Computed values

dissociation step *CCHO → *HCO + *C on the (0001) facet of Ru
functional: rev-vdW-DF2
C-C distance in the transition state (breaking bond): 1.95 Å
magnitude of the transition state's imaginary frequency (rigid slab): 311 cm-1
net Bader charge on the adsorbate in the transition state: -0.91 e
zero-point correction to the forward barrier: -0.04 eV